Calculated properties

Calculations on Hg on the Zn site (4-fold site) in orthorhombic Ca2 Ga1 Ge4 Zn3 in #21 (sublattice concentration 1/9) with PET-OMat-S (machine-learned potential) yield a ΔE_sub of 0.54 eV.

Calculations on a (10-10)-oriented surface of hexagonal As1 Hf6 Sb2 in #189 (film thickness 12.9 Å) with r²SCAN (remark: doubtful: the cells may differ in a second way, such as a distortion that only some of them made, so their differences needn't come from the stated change) yield a D(E) averaged from about 0.2 eV below to about 0.2 eV above EF of 0.595 states/eV per atom.

With GGA-PBEsol, we obtain for cubic Al1 Cu1 Hf1 Rh1 in #216 a volume per atom of 15.1 Å3/atom.

With LDA, we obtain for a neutral P vacancy defect (site 5 of 5) in monoclinic As1 Ga2 In4 P5 in #6 (24-atom supercell, referenced to the pure elements) (remark: doubtful: it includes the strain energy of another functional's geometry) a ΔEf of 2.52 eV.

With r²SCAN, we obtain for Ge on the C site (site 1 of 2) in trigonal C2 N3 Nb5 Ta5 in #156 (Ge doping level: 16.7%) a D(E) averaged from about 0.4 eV below to about 0.4 eV above EF of 0.393 states/eV per atom.

With r²SCAN, we obtain for a neutral Cd vacancy defect in tetragonal Cd1 In2 Se4 in #121 (28-atom supercell, referenced to the pure elements) (remark: doubtful: the cell, or its vacuum, may be too small for this result) a ΔEf of 3.09 eV.

Calculations on triclinic Cs2 Li2 O4 Ti1 in #2 with HSE yield a calculated largest eigenvalue gap in the neighborhood of the Fermi level of 5.492 eV and a calculated energy of the lowest unoccupied state relative to the highest occupied state of 5.492 eV.

With vdW-DF-cx, we obtain for Bi on the Sb site (next to 3 Ca, 1 Hf and 2 Zr) in monoclinic ordered CaHf0.5Zr0.5Sb2 in #10 (sublattice concentration 1/16) a D(E) averaged from about 0.4 eV below to about 0.4 eV above EF of 0.280 states/eV per atom.

Calculations on tetragonal Au4 Ga3 La2 Zn1 in #115 with r2SCAN+SOC yield a D(E) averaged from about 0.4 eV below to about 0.4 eV above EF of 0.532 states/eV per atom.

With rev-vdW-DF2, we obtain for an atomically thin sheet of monoclinic ordered Hf0.6Zr0.4S1.2Te0.8 in #8 (layer number N = 1) (remark: doubtful: it includes the strain energy of another functional's geometry) a ΔHf of -1.32 eV/atom.

With optB88-vdW, we obtain for a (100)-oriented surface of tetragonal Nb1 Rh2 Zn1 in #139 (film thickness 6.1 Å) (remark: doubtful: it includes the strain energy of another functional's geometry) a surface energy γ of 2.36 J m⁻².

Calculations on a neutral Fe vacancy defect in rhombohedral Fe1 Ge1 Ni2 O6 in #146 (40-atom supercell) with AM05 yield a D(E) averaged from about 0.4 eV below to about 0.4 eV above EF of 0.482 states/eV per atom, a near-EF spin polarization of -25.77 %, a total spin moment ms of the cell of 21.89 μ_B and a maximum local spin moment of 3.863 μ_B.